DFT results

crystal	space group	system	theory	remark	result
3R-CuScO2	-	-3.6% uniaxial strain along [0001]	r²SCAN	-	total energy per atom referenced to zero strain 16.97 meV atom⁻¹; axial stress under uniaxial loading (tensile positive) -11.47 GPa
AgRbSeTe2	C2/c, #15	-	HSE06	doubtful: it includes the strain energy of another functional's geometry	ΔEf -0.43 eV atom⁻¹
scandium sulfide Sc2S	P4/nmm, #129	-	WC+SOC	-	density of states within about 0.2 eV of the Fermi energy 0.843 states/eV per atom
ordered Ge0.125Si0.875	Amm2, #38	-	HSE06	-	computed minimum direct energy gap 1.258 eV
ZnSc2GeN4	I-4, #82	-	HSE06	-	computed band gap Eg 3.99 eV
La4N2S3	C2/c, #15	+3% uniaxial strain along [010]	r2SCAN+D3(BJ)-ATM	-	mean high-frequency relative permittivity 6.295; direction-averaged n(0) 2.509
SrGeNb2O8	C2/m, #12	-	PBEsol	-	V/N 15.0 A^3/atom
Si2CGe	Fmm2, #42	-	PBEsol	-	V/N 16.3 A^3/atom
intermetallic LiZrRhSn	F-43m, #216	-	r²SCAN	-	mean κ_lat (T = 300 K) 14.37 W/m-K; directionally averaged lattice thermal conductivity at room temperature without isotope scattering 15.76 W/m-K
intermetallic Hf2In	P63/mmc, #194	-	HSE06	-	elastic stiffness coefficient c33 229.8 GPa; elastic stiffness coefficient c44 54.76 GPa; Γ-point frequency of the computational cell's topmost phonon branch 177.5 cm^-1; Poisson's ratio (Voigt–Reuss–Hill average) 0.292; speed of sound (longitudinal, polycrystalline) 3.921 km/s; transverse elastic wave velocity in the polycrystal 2.126 km/s
barium strontium silver selenide Ba3SrAg4Se6	Cm, #8	-	PET-OMat-S (machine-learned potential)	without LO-TO splitting	highest Γ-point phonon frequency 163 cm^-1
Al3GaAs3Sb	P3m1, #156	+1.2% biaxial strain in the (0001) plane	HSE06	-	V/N 24.9 A^3/atom